Ca4Li7Al (P2/m); SevenNet-0 (machine-learned potential); enthalpy of formation: -0.06 eV atom⁻¹